formula, space group, system, functional, largest spin moment on one atom [μB]
beta-NiB4O7, -, -, r2SCAN, 1.704
K6Fe2O5, Cm, -, PBEsol+U, 3.487
MgVO3, "Cmcm, No. 63", -, HLE17, 1.108
KMnF4 (potassium tetrafluoromanganate(III)), "P2_1/c, No. 14", "(0 1 0) surface, d_slab = 3.8 Å", HSE06, 3.406